Computed values

HSE06 predicts that Na$_{2}$Pt(OH)$_{6}$ (P-3) has a theoretical least direct gap of 4.51 eV. r2SCAN+rVV10 predicts that the (01-15) surface of NaAlSnP$_{2}$ (R3m) (remark: may be polar) has a surface energy of 0.67 J/m2. r2SCAN gives the (12-2) surface of Na$_{3}$CdSbO$_{5}$ (P-1) a surface energy of 0.73 J/m2. HSE06 gives HfV$_{10}$O$_{27}$ (P1) a formation energy of -2.44 eV/atom.